Calculated properties

Crystal	Symmetry	System	Functional	Remark	Result
Ta2Nb2MoP5	P-6m2, no. 187	Hf-for-Ta substitution (Hf_Ta), 1/6 substitution	r2SCAN	-	N(E) within ~0.4 eV of E_F 0.271 states/eV per atom
MgCu2GeSe4	I-42m, no. 121	neutral Cu vacancy defect (Vac_Cu), periodic cell with 32 atoms	vdW-DF-cx	-	theoretical widest gap in the density of states around E_F 0.440 eV; theoretical gap between the highest occupied and lowest unoccupied levels 0.000 eV
TiAgCuAl	P4mm	-	PET-OMAD-S (machine-learned potential)	-	lowest zone-center optical phonon frequency (negative if imaginary) 116.3 cm^-1
SrAuBi	F-43m, no. 216	neutral Sr vacancy defect (Vac_Sr), 24-atom supercell, referenced to the pure elements	r2SCAN	-	E_f 3.11 eV
Fe3Pt2Ni5(1 1 0) slab	P4/mmm, no. 123	d_slab = 7.3 Å	PBEsol	-	γ_surf 2.42 J/m^2
Cs4IrO4	C2/m, no. 12	-	WC	doubtful: it includes the strain energy of another functional's geometry	formation energy per atom -1.24 eV per atom
NbRu3Ni2Al4	Amm2, no. 38	neutral Al vacancy defect (Vac_Al) (next to 6 Al, 2 Ni and 6 Ru), periodic cell with 40 atoms	r2SCAN	-	avg. 1NN radial relaxation around the defect (+ outward, − inward) -0.013 Å; maximum displacement of a host atom from its unrelaxed position 0.062 Å
Hf3Pd2NiGaAl2(0 1 0) slab	Amm2, no. 38	d_slab = 18.2 Å	PBEsol	-	γ_surf 2.21 J/m^2